Calculated properties

Ti2ZnCdMg4 [P4/mmm], (1,1) superlattice
functional: DFT (r2SCAN)
remark: not the ground state
theoretical bandgap: 0.00 eV

Ni2CuAl3 [Cmmm]
functional: SevenNet-0 (machine-learned potential)
volume: 12.5 Å^3/atom

TaS2, 2D slab, 2L, θ = 180°, S atop S
functional: DFT (r2SCAN)
density of electronic states g(E) within roughly 0.2 eV on either side of the Fermi level: 0.767 states/eV per atom

Hf4GaSn [P4/mcc], (1,1) superlattice
functional: DFT (r2SCAN)
⟨d_NN⟩: 2.795 angstrom
lattice parameter a: 6.787 angstrom
length of lattice vector c: 5.413 angstrom
avg. distance from Sn to its 10 NNs: 2.930 angstrom
avg. distance from Ga to its 10 NNs: 2.812 angstrom

Sc3Ru2Fe [P4/mmm]
functional: HISS
magnetic moment: 0.38 μB per atom

Sr4GeSi3 [Pmm2]
functional: DFT (r2SCAN)
volume: 28.0 Å^3/atom

Ca4Cu3Ag3Ga2 [R-3m], (1,1) superlattice
functional: r2SCAN+SOC
remark: doubtful: it includes the strain energy of another functional's geometry
heat of formation: -0.26 eV atom⁻¹

Cd2TeSSe4 [C2/m], (1,1) superlattice
functional: hybrid DFT (HSE06)
theoretical bandgap: 0.00 eV